Computed values

DFT (r2SCAN) predicts that ZrTa3N6 in P21/m, monoclinic has a V/N of 11.0 Å³/atom.
r2SCAN+rVV10 predicts that neutral V_{Sb} in BiSbS3 in Pnma, orthorhombic (Sb-rich) has a ΔEf of 2.50 eV.
DFT (r2SCAN) predicts that Ca2SiO4 in Fd-3m has an elastic shear modulus of 81 GPa and an E-modulus of 205 GPa. In the lab, Ca2SiO4 (phase not stated) shows a Young's modulus of 140 GPa.
DFT (r2SCAN) gives a dilute Si solute in Al2Ti5N3 in R-3m an enthalpy of solution of Si of -0.79 eV, a solution energy of Si at the solubility limit of 0.39 eV and a Si-induced volume change per dopant atom of -4.2 Å3.